First-principles data

Task: estimate the r2SCAN+rVV10 result for CrGeTe3 (R-3).
Answer: compression modulus 30 GPa
In the lab, it shows a bulk modulus of 48 GPa (298 K, Birch-Murnaghan fit with pressure derivative 4, high-pressure XRD).

Q: What does r²SCAN give for V2Nb (Fd-3m)?
A: The mean Bader atomic volume of niobium is 17.3 Å3 and the mean Bader atomic volume of vanadium is 14.0 Å3.

Task: estimate the HSE result for SrLaAgS3 (Cmcm).
Answer: calculated bandgap 2.7 eV

Task: estimate the r²SCAN result for InHfAu2 (P4/mmm).
Answer: R(450 nm) 51 %, R(550 nm) 55 %, R(633 nm) 58 % and R(650 nm) 59 %

Task: estimate the r²SCAN result for Cs2SrCeSe4 (P2/m).
Answer: Eg (r2SCAN, no SOC) 0.87 eV

Q: What does r²SCAN give for Er5Si3 (P6_3/mcm)?
A: The elastic tensor component C11 is 183 GPa, the elastic tensor component C12 is 44.0 GPa, the elastic tensor component C13 is 36.5 GPa, the elastic tensor component C33 is 134 GPa and the elastic tensor component C44 is 56.1 GPa.

Task: estimate the r²SCAN result for Sn3Zn2La2 (Cmcm).
Answer: real part of the dielectric function at 633 nm 3.0 and dielectric loss factor ε″ at 633 nm wavelength 25

Q: What does r²SCAN give for CrY2N4 (P2_1/m)?
A: The formation energy relative to the convex hull is 75 meV/atom, the cohesive energy of the solid is 5.70 eV atom⁻¹ and the crystallographic density Dx is 5.09 g/cm^3.

Task: estimate the r2SCAN+rVV10 result for BiY2K3S6 (C2/m).
Answer: calculated bandgap 3.0 eV

Task: estimate the r2SCAN+rVV10 result for CuH3IO6·H2O (P2_12_12_1).
Answer: Cu-site μ_spin magnitude (incl. SOC) 0.67 μB

Q: What does r2SCAN+U give for Cr4OF11 (P1)?
A: The valence-band effective DOS at 300 K is 1.4e+21 cm⁻³, the VB1–VB2 splitting in the spin channel of the VBM is 0.22 eV and the energy separation between the spin-up and spin-down valence-band maxima is 2.05 eV.

Task: estimate the r2SCAN+U result for V3Ba2HP6O22 (P-1).
Answer: elastic tensor component C24 9.2 GPa, elastic tensor component C25 -20.4 GPa, elastic tensor component C26 0.8 GPa, elastic tensor component C34 -6.0 GPa, elastic tensor component C35 -9.1 GPa and elastic tensor component C36 -9.1 GPa

Task: estimate the r2SCAN+rVV10 result for CuBiP2Se6 (R-3).
Answer: distance between the nearest phosphorus and selenium atoms 2.18 angstrom, distance between the nearest copper and selenium atoms 2.35 angstrom and distance between the nearest bismuth and selenium atoms 2.90 angstrom

Q: What does r2SCAN+rVV10 give for NbBaKS4 (Pnma)?
A: The rate of change of the band gap with pressure is -33.7 meV/GPa, the calculated hydrostatic deformation potential of the gap (dE_g/dlnV) is 0.95 eV, the calculated aV (lowest direct gap) is 0.95 eV and the B is 28.3 GPa.

Q: What does r²SCAN give for the 121Sb Mössbauer spectrum of NbGeSb (P4/nmm)?
A: The δIS (Sb, rel. to InSb) is 0.76 mm/s, the quadrupole coupling eQV_zz at the Sb site is -1.72 mm/s, the principal EFG component Vzz at the Sb site is 3.93 ×10²¹ V/m² and the (Vxx − Vyy)/Vzz at the Sb site is 0.00.

Q: What does r2SCAN+rVV10 give for BaLi2I4 (I-42d)?
A: The formation energy from the elements is -1.6 eV atom⁻¹.